First-principles data

PBE run on TaW2 [Fmmm], Nb substituting for W, under -1.2% of biaxial strain in the (001) plane ({110} on the underlying cubic axes), 4.17% Nb finished: electronic DOS in a window of about ±0.4 eV centered on the Fermi energy = 0.522 states/eV per atom
r2SCAN+rVV10 run on MoGaAs [Fmm2, No. 42], Sb_As defect, 20% Sb doping, +0.8% biaxial strain in the (110) plane finished: electronic DOS in a window of about ±0.4 eV centered on the Fermi energy = 0.217 states/eV per atom
PBEsol run on Bi2O2Te [I4/mmm], P substituting for O, 10% P (remark: doubtful) finished: electronic DOS in a window of about ±0.4 eV centered on the Fermi energy = 0.190 states/eV per atom
optB88-vdW run on BaIr2P2 [I4/mmm, No. 139], Rb_Ba defect, 1/5 substitution finished: electronic DOS in a window of about ±0.4 eV centered on the Fermi energy = 0.421 states/eV per atom
PBEsol run on TiTa7Al2C6 [P3m1, No. 156], N_C defect (site 2 of 6), dopant: N, 16.7% finished: electronic DOS in a window of about ±0.4 eV centered on the Fermi energy = 0.332 states/eV per atom
PBEsol run on bcc lead finished: electronic DOS in a window of about ±0.4 eV centered on the Fermi energy = 0.539 states/eV per atom
LDA run on GaAlNAs [P3m1, No. 156] finished: electronic DOS in a window of about ±0.4 eV centered on the Fermi energy = 0.104 states/eV per atom
PBE run on ordered Ta0.5Nb0.5Co2 [P-3m1, No. 164], Zr_Ta defect, dopant: Zr, 25% finished: electronic DOS in a window of about ±0.4 eV centered on the Fermi energy = 1.460 states/eV per atom, spin polarization near E_F = -10.53 %, total magnetization of the cell = 8.453 μB, maximum site-projected spin moment = 0.898 μB
PBE run on Ca2MgNi3H9 [P-3m1, No. 164] finished: electronic DOS in a window of about ±0.4 eV centered on the Fermi energy = 0.147 states/eV per atom
LAK run on C14 ZrAl2 [P63/mmc], neutral Zr vacancy, 36-atom cell finished: electronic DOS in a window of about ±0.4 eV centered on the Fermi energy = 0.320 states/eV per atom
PBEsol run on TiNi2Al [Fm-3m] finished: electronic DOS in a window of about ±0.4 eV centered on the Fermi energy = 0.766 states/eV per atom
r2SCAN run on MoSiC2 [P3m1] finished: electronic DOS in a window of about ±0.4 eV centered on the Fermi energy = 0.399 states/eV per atom
optB88-vdW run on HfPtSe4 [P-3m1, No. 164], neutral Hf_Pt defect, 24 atoms/cell finished: electronic DOS in a window of about ±0.4 eV centered on the Fermi energy = 0.113 states/eV per atom
PBEsol run on WMo2 [C2/m] finished: electronic DOS in a window of about ±0.4 eV centered on the Fermi energy = 0.576 states/eV per atom
LAK run on LiRhAl2 [Fm-3m, No. 225], neutral V_Rh defect, 32 atoms/cell finished: electronic DOS in a window of about ±0.4 eV centered on the Fermi energy = 0.336 states/eV per atom
PBEsol run on AlB2-type hafnium diboride, N_B defect, 1/16 substitution finished: electronic DOS in a window of about ±0.4 eV centered on the Fermi energy = 0.197 states/eV per atom
PBEsol run on HfTiCO [R3m] finished: electronic DOS in a window of about ±0.4 eV centered on the Fermi energy = 0.359 states/eV per atom
PBEsol run on GeSi3C3Sn [Pmm2, No. 25] finished: electronic DOS in a window of about ±0.4 eV centered on the Fermi energy = 0.106 states/eV per atom
WC run on HfZrTi2N4 [I-4m2, No. 119] finished: electronic DOS in a window of about ±0.4 eV centered on the Fermi energy = 0.410 states/eV per atom
LDA run on Sn2PbSi [P21/m], Ga substituting for Pb, 1 in 8 finished: electronic DOS in a window of about ±0.4 eV centered on the Fermi energy = 0.194 states/eV per atom
PBEsol run on InMnH3 [R3m, No. 160], Fe_Mn defect, dopant: Fe, 25% finished: electronic DOS in a window of about ±0.4 eV centered on the Fermi energy = 0.382 states/eV per atom, spin polarization near E_F = -24.73 %, total magnetization of the cell = 3.074 μB, maximum site-projected spin moment = 0.977 μB
r2SCAN run on HfTiN2 [P4/mmm] finished: electronic DOS in a window of about ±0.4 eV centered on the Fermi energy = 0.370 states/eV per atom
PBEsol run on Zn5Ga [P-6m2, No. 187], Al_Zn defect (site 2 of 3), dopant: Al, 5% finished: electronic DOS in a window of about ±0.4 eV centered on the Fermi energy = 0.283 states/eV per atom
r2SCAN run on TaB (tantalum monoboride) [Fm-3m, No. 225], neutral V_Ta defect, 32 atoms/cell finished: electronic DOS in a window of about ±0.4 eV centered on the Fermi energy = 0.182 states/eV per atom